First-principles data

At the r2SCAN meta-GGA level, the (0 0 1) surface plane of wurtzite-derived Zn₃MoN₄ (top layer N, then Zn₃Mo, from the bulk band edges) shows an ionization potential of 7.29 eV.